crystal; system; theory; remark; base-10 logarithm of the desorption rate constant in s⁻¹ at 200 °C; base-10 logarithm of the desorption rate constant in s⁻¹ at 300 °C; base-10 logarithm of the desorption rate constant in s⁻¹ at 400 °C
SiBr4 adsorbed on Si-terminated C54-TiSi2(111); -; detailed balance with unit sticking on optB88-vdW//rev-vdW-DF2; the same calculation in rev-vdW-DF2 missed its lab check on binding energies; 10.9; 11.8; 12.4
surface-bound Al(N(CH3)2)2(acac) on IrAl(110) terminated by both aluminum and iridium atoms; acac: acetylacetonate; detailed balance with unit sticking on rev-vdW-DF2; this method missed its lab check on binding energies; -4.7; 0.1; 3.5
CF4 adsorbed on the Ru (0001) facet; -; detailed balance with unit sticking on optB88-vdW//rev-vdW-DF2; the same calculation in rev-vdW-DF2 missed its lab check on binding energies; 12.8; 13.0; 13.1
CH3CH2CHCH2 adsorbed on Si-terminated PtSi(011) (axes b < a < c); -; detailed balance with unit sticking on optB88-vdW//rev-vdW-DF2; the same calculation in rev-vdW-DF2 missed its lab check on binding energies; -0.6; 2.7; 4.9
HN(CH3)2 adsorbed on Si-terminated hexagonal MoSi2(10-11); -; detailed balance with unit sticking on r2SCAN+rVV10//rev-vdW-DF2; the same calculation in rev-vdW-DF2 missed its lab check on binding energies; 3.4; 5.7; 7.4
CH3CHCHC(CH3)O on Al/Rh-terminated RhAl(110); -; detailed balance with unit sticking on r2SCAN+rVV10//rev-vdW-DF2; the same calculation in rev-vdW-DF2 missed its lab check on binding energies; -1.0; 2.5; 4.9
NH3 on Al/Sc-terminated Al3Sc(111); -; detailed balance with unit sticking on r2SCAN+rVV10//rev-vdW-DF2; the same calculation in rev-vdW-DF2 missed its lab check on binding energies; 4.1; 6.0; 7.2
AlH2I adsorbed on an aluminum-terminated γ-TiAl(110) slab; -; detailed balance with unit sticking on RPBE//rev-vdW-DF2; "the same calculation in rev-vdW-DF2 missed its lab check on binding energies; a bond is so stretched that an adsorbate may be little more than its pieces"; 0.6; 3.5; 5.5
CH4 surface species on an Al3Ti(110) slab with aluminum termination; -; detailed balance with unit sticking on rev-vdW-DF2; this method missed its lab check on binding energies; 11.5; 11.6; 11.6
BHBr2 adsorbed on the Mo (110) facet; -; detailed balance with unit sticking on r2SCAN+rVV10//rev-vdW-DF2; "the same calculation in rev-vdW-DF2 missed its lab check on binding energies; some starts fell apart, so it may be short-lived"; -14.8; -9.3; -5.4
CH3CHCH2 on Al-terminated θ-CuAl2(001); -; detailed balance with unit sticking on r2SCAN+rVV10//rev-vdW-DF2; the same calculation in rev-vdW-DF2 missed its lab check on binding energies; 4.0; 6.3; 7.9
NiCp(NO) adsorbed on Al/Ni-terminated NiAl(110); -; detailed balance with unit sticking on RPBE//rev-vdW-DF2; the same calculation in rev-vdW-DF2 missed its lab check on binding energies; 11.9; 12.9; 13.5